Computed values

Y2HgMn4Te4O24 (P-1)
functional: r2SCAN+U
heat of formation: -1.78 eV per atom

U3Zr4P8 (R-3m)
functional: DFT-r2SCAN
heat of formation: -1.36 eV per atom

B3SeS2 (C2/m)
functional: DFT-HSE06
heat of formation: -0.39 eV per atom

ZrCu4Ag (F-43m)
functional: DFT-r2SCAN
heat of formation: -0.16 eV per atom

V19S36 (P1)
functional: DFT-r2SCAN
heat of formation: -1.06 eV per atom

AlAs
functional: r2SCANh
heat of formation: -0.66 eV per atom
expt.: formation enthalpy -27.8 kcal/mol, or -0.603 eV/atom (298 K)

Zr2Sn (P-62m)
functional: DFT-r2SCAN
heat of formation: -0.53 eV per atom

CaInTe2 (P4/mmm)
functional: r2SCAN+rVV10
heat of formation: -1.12 eV per atom

MgMoN2 (P63/mmc)
functional: HSEsol
heat of formation: -1.06 eV per atom

(COS)(CO2)8 (Cm)
functional: r2SCAN+D3
heat of formation: -1.27 eV per atom

Mg2Si5N8 (Cc)
functional: DFT-HSE06
heat of formation: -1.17 eV per atom

ZnAlCrS4 (P3m1)
functional: DFT-r2SCAN
heat of formation: -1.02 eV per atom

Nb3Au2TlC2 (P3m1)
functional: r2SCAN+rVV10
heat of formation: -0.36 eV per atom

Cu2MgSiS4 (Pmn21)
functional: DFT-r2SCAN
heat of formation: -0.85 eV per atom

Mo3Ir3Pd (P63/m)
functional: r2SCAN+rVV10
heat of formation: -0.16 eV per atom

MgNi5P2 (Immm)
functional: DFT-r2SCAN
heat of formation: -0.50 eV per atom

GaAl5Sb6 (P31m)
functional: DFT-r2SCAN
heat of formation: -0.25 eV per atom

RhIrPt (P4/nmm)
functional: DFT-r2SCAN
heat of formation: -0.03 eV per atom

AgInSeS (I212121)
functional: r2SCANh
heat of formation: -0.59 eV per atom

La2Th3Ge5 (R-3m)
functional: DFT-r2SCAN
heat of formation: -0.85 eV per atom

Ba5Ta2O9(O2) (Cmcm)
functional: DFT-r2SCAN
heat of formation: -3.04 eV per atom

Ca2Ta8C9 (R-3m)
functional: DFT-r2SCAN
heat of formation: -0.56 eV per atom

TaCo5 (Pmmn)
functional: DFT-r2SCAN
heat of formation: 0.03 eV per atom

Li8Th3ZrTe12 (P2)
functional: DFT-r2SCAN
heat of formation: -1.24 eV per atom